Simulation summary

zinc-blende boron phosphide (F-43m), on the r2SCAN structure by QSGW => calculated band gap 2.37 eV; vs experimental value: band gap = 2.0 eV (adamantine, 300 K)
orthorhombic α-copper(I) thiocyanate, on the r2SCAN structure by LC-ωPBE => calculated band gap 8.65 eV; vs experimental value: CuSCN (phase not stated): band gap = 3.4 eV